Simulation summary

crystal & symmetry & case & method & calculated band gap Eg [eV] \\
\hline
Pt2Cu3Ni3 & Fmmm, orthorhombic & - & HSEsol & 0.00 \\
Cd3HgS2Se2 & R3m, rhombohedral & +1.12% [0001]/[11-20] shear strain & r²SCAN & 0.50 \\